DFT results

crystal; symmetry; functional; remark; formation energy [eV/atom]
TaTiN2; Imm2; PBEsol; doubtful: it includes the strain energy of another functional's geometry; -1.5